Calculated properties

r²SCAN+rVV10 gives Rb6MgCl8 (No. 225) a conduction-band effective mass of 0.53 m_e.

r²SCAN gives Sr2BiAlO6 (No. 225) a conduction-band effective mass of 0.23 m_e.